Computed values

When a single Cu adatom on Co(0001) with Bi in a quarter of its top layer is calculated with RPBE (remark: the added element's arrangement is assumed), the distance to the nearest Co atom (at the easiest hop's saddle) is 2.36 Å, the height above the clean surface's outermost atom (at the easiest hop's saddle) is 1.03 Å, the Bader charge (at the easiest hop's saddle) is 0.01 e and the magnitude of its Hirshfeld spin moment (at the easiest hop's saddle) is 0.07 μB.